DFT results

- La$_{4}$Sb$_{2}$N (#139): r2SCAN+rVV10 mean Bader charge (La) 1.38 e, mean Bader charge (Sb) -1.86 e, mean Bader charge (N) -1.81 e
- Tl4Pu3TiS8 (R-3m): r2SCAN+rVV10 magnetisation 0.46 T